We ran r2SCAN on LaYGe3 (Cmcm) and found that its plasma frequency is 3.02 eV, its rms Fermi velocity is 3.61 ×10⁵ m/s, its resistivity times mean free path is 22.9 ×10⁻¹⁶ Ω m², its lowest plasma frequency is 2.52 eV, its highest plasma frequency is 3.63 eV and its resistivity times mean free path along best axis is 16.7 ×10⁻¹⁶ Ω m².